Q: What does r²SCAN+rVV10 give for tetragonal intermetallic Co2NiGa3 (110) (P4/mmm, no. 123) (5.9 Å slab) (remark: doubtful: it includes the strain energy of another functional's geometry)?
A: The surface energy is 2.0 J/m².

Task: estimate the HSE06 result for trigonal intermetallic WMoCr (11-20) (P3m1, no. 156) (4.3 Å slab) (remark: doubtful: it includes the strain energy of another functional's geometry).
Answer: surface energy 3.4 J/m²